Calculated properties

## SrCr4Se8 (space group R-3m), at 600 K
r²SCAN+rVV10 results
remark: metallic, and in good metals electrons carry most of the heat; the lattice part leaves out scattering by electrons, so may be too high
lattice thermal conductivity κL in the a direction: 1.7 W m-1 K-1
κL along b: 1.7 W m-1 K-1
phonon thermal conductivity parallel to c: 0.54 W m-1 K-1

## G-La₂Si₂O₇
DFT (r2SCAN) results
wavenumber shift per unit pressure of the highest-lying mode: 1.0 cm-1/GPa
mode Grüneisen parameter γ(ω_max): 0.08
elastic bulk modulus: 86 GPa